Simulation summary

PET-OMat-S (machine-learned potential) predicts that NaAg3Li2Sb2 in P3m1, #156 has a mean atomic volume of 21.5 Å³/atom.